DFT-r2SCAN gives Ru-site B in amorphous Ru₅₀Zr₅₀ (average over sites) (remark: not checked against measurements; a learned potential made the glass; only 1 site gave a value; sites were chosen for an easy hop of the host's atom) a binding energy to a neighboring Ru vacancy (positive = attractive) of -0.36 eV.